DFT results

cubic InP (space group F-43m, #216), P_In–C_P complex, charge +1, atom: P with 1 C at 1.78 Å and 3 P at 2.30 Å, part of the defect / PBEsol ΔSCF on r2SCAN geometries (remark: such values missed their lab check, which had only other elements; one k-point can split like atoms by about 0.3 eV) / core-level P 2p binding-energy shift (relative to the perfect crystal): 3.05 eV
3C-GaP, Mg_Ga, charge -1, atom: P with 3 Ga at 2.32 to 2.33 Å and 1 Mg at 2.46 Å, 2.5 Å from the defect / PBEsol ΔSCF on r2SCAN geometries (remark: such values missed their lab check, which had only other elements; one k-point can split like atoms by about 0.3 eV) / core-level P 2p binding-energy shift (relative to the perfect crystal): -0.78 eV
4H-SiC (space group P63mc), Mg on Si's site next to P on Si's site, 4H polytype, charge -1, on the Si site with 4 C at 1.88 to 1.89 Å, atom: P with 4 C at 1.73 to 1.84 Å, part of the defect / PBEsol ΔSCF on r2SCAN geometries (remark: such values missed their lab check, which had only other elements) / core-level P 2p binding-energy shift (relative to P on Si's site at charge +1): -0.95 eV
HfSiO4 (space group I41/amd, #141), H_i–P_Si complex, charge 0, atom: P with 1 H at 1.39 Å and 4 O at 1.61 to 1.67 Å, part of the defect / HSE06 ΔSCF on r2SCAN geometries (remark: such values missed their lab check, which had only other elements) / core-level P 2p binding-energy shift (relative to P on Si's site at charge +1): -1.47 eV